DFT-r2SCAN run on rutile SnO₂ [P4₂/mnm], complex of an oxygen monovacancy and a fluorine substitutional on oxygen, charge +1 finished: Bader charge of Sn (mean over 2 atoms 1.6 Å from the defect's centre) = 2.01 e, Bader charge of O (mean over 3 atoms 2.6 Å from the defect's centre) = -1.27 e, Bader charge of Sn (one atom 3.5 Å from the defect's centre) = 2.59 e, Bader charge of Sn (one atom 3.6 Å from the defect's centre) = 2.42 e, Bader charge of O (mean over 4 atoms 3.9 Å from the defect's centre) = -1.28 e, Bader charge of O (mean over 4 atoms 4.0 Å from the defect's centre) = -1.27 e
r2SCAN+rVV10 run on H₂Se-adsorbed hydroxylated α-Al₂O₃ (0001) surface, 15.3 bridging OH groups/nm², coverage 0.73 per nm², intact (remark: not checked against measurements) finished: adsorption energy (negative if bound) = -0.44 eV
rev-vdW-DF2 run on cyclopentadienyl on CoSi₂(110) with mixed Co–Si termination, 1.62 nm² cell finished: work function (0.6 per nm²) = 4.61 eV, mean Bader charge per adsorbate (0.6 per nm²) = -2.03 e, work function (1.2 per nm²) = 4.23 eV, mean Bader charge per adsorbate (1.2 per nm²) = -2.18 e, work function (1.9 per nm²) = 3.78 eV, mean Bader charge per adsorbate (1.9 per nm²) = -1.79 e
transition-state theory on ωB97M-V//r2SCAN+rVV10 run on α-cristobalite SiO2(101) with 4.9 single silanols per nm², reaction O-Hf(NEtMe)3* + H2O2 → O-Hf(NEtMe)2(OOH)* + HNEtMe (co-reactant's ligand exchange; following O-H* + Hf(NEtMe)4 → O-Hf(NEtMe)3* + HNEtMe; the grafted Hf is bonded to one O and one OH of the surface), 1.63 nm² cell (remark: r2SCAN+rVV10 missed its lab check on barriers; a barrierless path may exist) finished: log10 of the rate constant of crossing the barrier in s⁻¹ (from the adsorbed state, 100 °C) = 9.8, log10 of the rate constant of crossing the barrier in s⁻¹ (from the adsorbed state, 200 °C) = 10.3, log10 of the rate constant of crossing the barrier in s⁻¹ (from the adsorbed state, 300 °C) = 10.6, log10 of the rate constant of crossing the barrier in s⁻¹ (from the adsorbed state, 400 °C) = 10.8
ωB97X-D3(BJ) run on gaseous AlH(AsH3), name: (arsine)hydridoaluminium (remark: the neutral has a lower form) finished: Hirshfeld charge on the Al atom = 0.05 e, Hirshfeld charge on the lone H on the central Al = -0.21 e, Hirshfeld charge on the arsine ligand = 0.16 e
transition-state theory on rev-vdW-DF2//r2SCAN+rVV10 run on Si(100)(2×1)-H, one H atop each dimer atom, etch step (*Si)2(*SiH)SiH + MeOH(g) → (*Si)2(*SiH)Si(OCH3) + H2(g) (MeOH replacing H), 1.18 nm² cell (remark: r2SCAN+rVV10 missed its lab check on barriers) finished: log10 of the rate of crossing the barrier in s⁻¹ (from the gas at 1 Torr, per free site, 25 °C) = -16.6, log10 of the rate of crossing the barrier in s⁻¹ (from the gas at 1 Torr, per free site, 250 °C) = -8.8, log10 of the rate of crossing the barrier in s⁻¹ (from the gas at 1 Torr, per free site, 600 °C) = -4.5, log10 of the rate constant of crossing the barrier in s⁻¹ (from the adsorbed state, 25 °C) = -10.0, log10 of the rate constant of crossing the barrier in s⁻¹ (from the adsorbed state, 250 °C) = -0.8, log10 of the rate constant of crossing the barrier in s⁻¹ (from the adsorbed state, 600 °C) = 4.1
PBEsol on HSE06 geometries run on monoclinic HfO₂, carbon substitutional on oxygen, charge +3, spin 1/2, on the O site with 3 Hf at a mean 2.08 Å, about C1 symmetry, nucleus: Hf with 6 O at 2.06 to 2.19 Å and 1 C at 2.31 Å, 2.31 Å from the atom with the most spin (remark: the isotropic part lacks core polarization) finished: isotropic ¹⁷⁷Hf hyperfine coupling a = 14.1 MHz, axial ¹⁷⁷Hf hyperfine coupling b (A∥ = a + 2b) = 10.5 MHz
HSE06 on r2SCAN geometries run on amorphous In-Ga oxide (In:Ga = 1:2), O atom (bonded to 1 In and 2 Ga; 3.78 Å from the defect) at an O vacancy holding one H (charge +1; as H on metal; the missing O was bonded to 1 In and 3 Ga; nearest metals Ga at 2.1 Å, Ga at 2.1 Å, In at 2.2 Å, Ga at 2.4 Å and Ga at 3.2 Å) (remark: such values missed their lab check; a learned potential made the glass) finished: quadrupole coupling C_Q of ¹⁷O = 3.24 MHz
DFT-PBEsol run on O solute in an interstitial site of the asymmetric Σ17 (61.9°) (1 -5 5)/(-7 -1 1) grain boundary of bcc Mo, site ranked 13 of 60 from the most stable by a learned potential, 0.71 solute atoms per nm² (remark: not checked against measurements) finished: segregation energy from its most stable site in bulk Mo (negative if bound) = -2.22 eV
LAK on r2SCAN geometries run on InGaZnO₄ in the amorphous phase, Ga atom (bonded to 4 O; 3.98 Å from the defect) at an O vacancy holding one H (charge -1; as H on metal; the missing O was bonded to 2 In and 1 Ga; nearest metals Ga at 2.1 Å, Ga at 2.3 Å, In at 2.6 Å, In at 2.8 Å and In at 3.5 Å) (remark: such values missed their lab check; a learned potential made the glass; it may ionize in a larger cell; metals trap two of the electrons, and in HSE06 such forms are almost never as stable as charge +1) finished: quadrupole coupling C_Q of ⁷¹Ga = -11.7 MHz
HSE06 on r2SCAN+rVV10 geometries run on HfO₂:Si (Pca2₁, Si on 3.12% of cation sites), stress-free, one quasi-random Hf31SiO64 cell (remark: not checked against measurements) finished: theoretical band gap (counting any defect levels) = 6.07 eV
r2SCAN+rVV10//rev-vdW-DF2 run on reaction Ni(tmeda)Cl2* → Ni(CH3N(CH3)CH2CHN(CH3)CH3)Cl2* + H* on Al/Ni-terminated NiAl(110) precovered with 12.2 Al per nm², 1.64 nm² cell, tmeda: tetramethylethylenediamine (remark: the same calculation in rev-vdW-DF2 missed its lab check on clean surfaces' barriers; the surface itself rearranges; only an estimate, as no saddle converged; may be bound too weakly, as this method favours another spin; it binds differently on the clean surface) finished: energy of the transition state less that on the clean surface, both relative to the gas = -1.29 eV